Calculated properties

Compound & Case & Theory & Remark & Result \\
\hline
α-cristobalite SiO2(101) with 4.9 NH2 per nm² & reaction NH2* + BuSH → SBu* + NH3 (BuSH = butanethiol), 1.63 nm² cell, gas at 10 Pa & transition-state theory on HSE06-D3(BJ)//r2SCAN+rVV10 & r2SCAN+rVV10 missed its lab check on sticking probabilities; a higher saddle may lie on the way; the slab has a lower form; the surface is metastable, as it has a lower form & log10 of the net turnover frequency in s⁻¹ at 150 °C, neglecting competing reactions -6.7; log10 of the net turnover frequency in s⁻¹ at 250 °C, neglecting competing reactions -5.8; log10 of the net turnover frequency in s⁻¹ at 350 °C, neglecting competing reactions -5.2; log10 of the net turnover frequency in s⁻¹ at 450 °C, neglecting competing reactions -4.8 \\
amorphous InGaZnO4 & O atom (neighbours Ga at 1.85 Å (which has 4 O), Ga at 1.86 Å (4 O), In at 2.13 Å (4 O); 2.95 Å from the defect) at an O vacancy (charge 0; the missing O was bonded to 3 In and 1 Ga; nearest metals In at 1.5 Å, In at 2.1 Å, Ga at 2.5 Å, In at 2.8 Å and Ga at 3.5 Å) & r²SCAN & not checked against measurements; a learned potential made the glass; with the core hole its sign may differ & O 1s binding energy shift in the initial-state approximation, relative to the O mean in the pristine film 0.28 eV; defect-induced initial-state shift in the O 1s binding energy of the same atom 0.28 eV \\